O3ScY (space group P2/m) was studied in GGA-PBE, where its shortest Sc nearest-neighbor distance equals 2.030 Å.